isotropic Eliashberg theory in r²SCAN gives Nb3BN (R-3, no. 148) (spin-orbit: if heavy) an isotropic Migdal–Eliashberg critical temperature of 6.7 K. r²SCAN predicts that CaHf2Sn4 (I4/mmm, no. 139) has a calculated band gap of 0.0 eV. r²SCAN+U predicts that V2W2O11 (R-3m) has a modulus of elasticity in shear of 34 GPa and a Young's modulus (Y) of 83 GPa. HSE06 predicts that ZrSn2O6 (Pmn2_1, no. 31) (temperature: 300) has a phonon thermal conductivity in the direction of highest conductivity at room temperature from HSE06 Boltzmann transport calculations of 34.95 W m-1 K-1, an average isotopically pure lattice thermal conductivity at room temperature (BTE, HSE06) of 26.61 W m-1 K-1, a fraction of the scattering of heat-carrying phonons arising from four-phonon (4ph) processes in an HSE06 Boltzmann transport calculation at room temperature of 3.0 %, a cutoff MFP giving half of the total lattice thermal conductivity at room temperature by the BTE with the HSE06 hybrid functional of 62.8 nm, a HSE06 lattice thermal conductivity in the a direction at room temperature from the phonon BTE of 34.95 W m-1 K-1 and a κ_lat along the b axis at room temperature from the phonon Boltzmann equation in HSE06 of 20.10 W m-1 K-1. r²SCAN predicts that Ga3Rh5O12 (C2/c, no. 15) has an average volume per atom of 11 Å^3/atom. HSE06 with independent particles predicts that Ba2Ca2Zn3As3F5 (R-3m) has an electronic contribution to the relative permittivity from HSE06 bands at the independent-particle level of 6.10 and a HSE06 absorption coefficient at 193 nm of 108.46 per μm. r²SCAN gives Li4Al20O31 (R3, no. 146) an E_form of -3.2 eV per atom. HSE06 predicts that Tl2CaS2 (R-3m, no. 166) has a calculated smallest direct gap of 2.25 eV. r²SCAN gives CdGeSb2Te4I2 (P-3m1) an average volume per atom of 34 Å^3/atom. r²SCAN, for the best-conducting or the mean polarisation predicts that Na3Zr4Se7 (R3, no. 146) (remark: above a zero of ε1 at 1.78 eV that is too damped to count) has a lowest plasmon energy ħω_p (highest-conductivity or averaged polarization) of 18.02 eV. strained cells' levels (r²SCAN, without spin-orbit coupling) gives Se8S (P2/c) (temperature: 600, bands: hse06, carriers: electrons, doping: 19) a CBM deformation potential E_def of 1.1 eV. HSE06 gives KNaNi2O4 (C2/m, no. 12) (remark: the magnetic order is undecided) a net magnetic moment μ of 0.0 Bohr magnetons per atom. r²SCAN predicts that Na3B4C4 (P-6m2, no. 187) has a D_calc of 2.38 g/cm3, an energy relative to competing phases of 83 meV atom⁻¹, a cohesive energy per atom of 5.38 eV per atom and an electronic DOS g(EF) of 0.21 per eV per atom. Boltzmann equation in PET-MAD, on a structure that the potential relaxed and DFT didn't predicts that LuBiGa2Mo2O12 (Pc, no. 7) (temperature: 300) has an average κL at room temperature (MLIP, BTE) of 2.35 W m-1 K-1, an average isotopically pure lattice thermal conductivity at room temperature (BTE, machine-learning potential) of 2.35 W m-1 K-1, an average phonon linewidth as a percentage of frequency at room temperature from a BTE calculation with a machine learning potential (MLP) of 3.17 %, a relative coherence contribution to the lattice thermal conductivity at room temperature (BTE, machine-learned potential) of 28.44 %, a Γ_4ph/Γ_total of heat-carrying modes (300 K, BTE, ML potential) of 6.4 % and a phonon MFP at 50% of cumulative κL at room temperature from the Boltzmann transport equation with an MLIP of 15.7 nm. r²SCAN predicts that W2Mn3Si (P6_3/mmc, no. 194) has a largest atomic magnetic moment of 1.90 Bohr magnetons, a μ_0M_s of 0.00 T, a Fermi-level spin polarization magnitude of 0.00 % and a lowest energy among non-FM spin configurations, referenced to FM of -23 meV per magnetic atom. r²SCAN0 predicts that CsPr2LuI2O12 (P-3) has a static dielectric constant ε0 of 10. r²SCAN predicts that Cr3Al2Ge4 (I4/mmm, no. 139) has a calculated band gap of 0.0 eV. r²SCAN gives the (331) surface of TiV2W (Fm-3m) an E_surf of 2.5 J/m^2. r²SCAN predicts that GdYCu2O4 (R-3m, no. 166) has a net magnetic moment μ of 0.0 Bohr magnetons per atom. PBEsol predicts that LiDy2Si2 (P4/mbm, no. 127) has a modulus of elasticity in shear of 48 GPa and a Young's modulus (Y) of 118 GPa. r²SCAN+rVV10, without spin-orbit coupling, over all directions gives BiHfSbO4S (P2_1/c, no. 14) an average electron effective mass of 0.33 m_0. r²SCAN, from the optical spectrum gives Al2WCN2 (P3m1) a ħω_p (Drude) of 2.74 eV. r²SCAN predicts that Na2Cd3SnO6 (P3_112, no. 151) has an E_form of -1.6 eV per atom. HSE06 predicts that CaSnTe2 (P4/nmm, no. 129) has a calculated smallest direct gap of 0.91 eV. HSE06 gives Li2MgNb4Ru4Ge4 (P-42m, no. 111) a calculated band gap of 0.9 eV. r²SCAN gives Ti3Si (P6_3/mmc, no. 194) a D_calc of 4.61 g/cm3, an energy relative to competing phases of 59 meV atom⁻¹, a cohesive energy per atom of 5.14 eV per atom and an electronic DOS g(EF) of 0.82 per eV per atom. r²SCAN+U, with HSE06's ε∞ gives Cr4Ti5GeO18 (P-1, no. 2) a static dielectric constant ε0 of 25. r²SCAN gives Au2SiO3 (Cmcm, no. 63) (temperature: 300) a lattice thermal conductivity along [001] at room temperature obtained by solving the BTE with r2SCAN force constants of 10.20 W m-1 K-1. HSE06 gives molybdenum diselenide (P6_3mc, no. 186) a calculated smallest direct gap of 1.85 eV and a calculated band gap in the presence of spin-orbit coupling of 1.38 eV. Measurements on MoSe2 (P63/mmc) find a smallest direct gap of 1.57 eV (300 K, A exciton transition energy, exciton binding not added) and a band gap of 1.09 eV (indirect, bulk). r²SCAN's bands fitted to HSE06's (with spin-orbit coupling) gives disilicon carbide (P4_2/ncm, no. 138) (temperature: 900, bands: hse06, carriers: holes, doping: 19) a bandgap of the input band structure (HSE06 with SOC) of 1.68 eV. r²SCAN gives MgHfZr (I4mm) a net magnetic moment μ of 0.0 Bohr magnetons per atom. r²SCAN gives the (22-1) facet of Li2ScAlS4 (C2, no. 5) an E_surf of 0.4 J/m^2.